DFT results

| crystal | system | method | remark | log10(r_net / s⁻¹) per site at 150 °C, competing reactions neglected | log10(r_net / s⁻¹) per site at 250 °C, competing reactions neglected | log10(r_net / s⁻¹) per site at 350 °C, competing reactions neglected | log10(r_net / s⁻¹) per site at 450 °C, competing reactions neglected |
|---|---|---|---|---|---|---|---|
| methylated amorphous SiO2 (a model of SiOCH), with 2.8 Si-CH3 and 1.4 OH per nm² | reaction C4H12NSi* + H2 → C4H13NSi + H* at a full inhibitor layer of bis(dimethylamino)dimethylsilane (bound by SiMe2(NMe2)2 + H* → SiC4H12N* + C2H7N; 0.7 per nm²), 1.45 nm² cell, gas at 10 Pa | transition-state theory on rev-vdW-DF2//r²SCAN+rVV10 | r2SCAN+rVV10 missed its lab check on layers' densities and losses; one patch of a glass that a learned potential made; the slab may have a lower form | -26.9 | -21.4 | -17.6 | -14.8 |